PBEsol run on interstitial H at the asymmetric 52.2° grain boundary (3 -4 0)/(2 -11 10) (Σ75) in bcc Mo, site ranked 2 of 210 from the most stable by a learned potential, 0.67 solute atoms per nm² (remark: not checked against measurements) finished: energy of segregation from the most favorable bulk Mo site (negative for exothermic segregation) = -0.96 eV